Simulation summary

Zn3HgV4O14 (C2, No. 5); r²SCAN (remark: doubtful: the cell and its end members may not have kept one structure); mixing energy relative to Zn2V2O7 and Hg2V2O7 in the C2/m structure 7.338 meV atom⁻¹